DFT results

MgZn2O3, slab cut parallel to the (010) plane, about 15 Å thick ({110} on the underlying cubic axes), with Co for the outermost Zn
functional: DFT-r2SCAN
ionization potential: 5.31 eV

tetragonal Ga2AsP (P-4m2), neutral V_Ga (next to 4 P), 32-atom cell, from the pure elements
functional: DFT-PBE
formation energy: 3.93 eV

In2AlGaS6 (R3)
functional: DFT-PBE
density: 4.212 g/cm³
mean distance to the nearest neighbour: 2.472 Å
lattice constant a: 6.417 Å
lattice constant c: 17.20 Å
mean distance from Ga to its 6 nearest neighbours: 2.521 Å
mean distance from Al to its 6 nearest neighbours: 2.454 Å

monoclinic SrCaSi4 (P2/c)
functional: PBE+D3(BJ)
remark: doubtful: it includes the strain energy of another functional's geometry
formation energy: -0.42 eV/atom